Calculated properties

Crystal, Space group, Method, Result, measured
InGaSb2, P-4m2, hybrid DFT (HSE06), calculated smallest valence-to-conduction band gap at the same k-point 0.386 eV, "Ga0.5In0.5Sb (alloy, F-43m): band gap 0.34 eV"
In2Mg6La, P4/mmm, vdW-DF3-opt2, electronic density of states near the Fermi level (within about 0.2 eV) 0.431 states/eV per atom, -
GaAl2PAs2, P3m1, DFT (PBEsol), a-axis length 3.964 Å; unit-cell edge length c 9.703 Å; ρ_calc 3.830 g/cm³; average nearest-neighbour interatomic distance 2.411 Å, -
VCsTe3, C2221, DFT (PBEsol), electronic density of states near the Fermi level (within about 0.2 eV) 0.288 states/eV per atom; G_Hill 10.33 GPa; modulus of elasticity (Hill average) 26.25 GPa; isotropic Poisson ratio (VRH) 0.270; polycrystalline longitudinal sound velocity 2.377 km/s; S-wave velocity of the polycrystalline material 1.333 km/s, -